Computed values

Calculations on AgAl (space group Cmmm) with r2SCAN yield a reflectivity R(λ = 589 nm) of 61.48 %, a refractive index n (λ = 589 nm) of 2.295, an extinction coefficient κ (λ = 589 nm) of 3.602, a refractive index n (λ = 193 nm) of 0.722 and an extinction coefficient κ (λ = 193 nm) of 1.480.
Calculations on Ir₂Co₈Ni (space group C2/m) with r2SCAN yield a cell volume per atom of 11.6 A^3/atom.
Calculations on Ge3Si6C (space group R3m) with r2SCAN yield a cell volume per atom of 18.9 A^3/atom.
Calculations on a sheet of GaB₃N₂P₂ with LDA yield a calculated bandgap of 1.54 eV.
With r2SCAN, we obtain for Mg₂SbPO₆ (space group Cmcm) a formation energy from the elements of -2.57 eV atom⁻¹.
With SOGGA11, we obtain for TiTaMoCo (space group Imm2) a formation energy from the elements of -0.12 eV atom⁻¹.
With rMS-RPBEl, we obtain for Mo₃TiSe₄Te₄ (space group Pm) (remark: doubtful: it includes the strain energy of another functional's geometry) a formation energy from the elements of -0.49 eV atom⁻¹.
Calculations on Ac₂SH₄ (space group R3̄m) with TM yield a cell volume per atom of 16.2 A^3/atom.
With OFR2, we obtain for PdAu6Ga (space group I4/mmm) a near-Fermi-level density of states (DOS, window half-width ≈ 0.2 eV) of 0.299 states/eV per atom.
With v2-sregTM, we obtain for In₄GaScAs₆ (space group Pmm2) a direction-averaged hole mass m_h (harmonic mean) of 0.265 m₀.
With PBEsol, we obtain for a sheet of Ge3TeSeS4 (remark: doubtful) an ionisation energy of 5.59 eV.
With HSE06, we obtain for Al₂Te₅ (space group Cmc2₁) a calculated bandgap of 1.58 eV.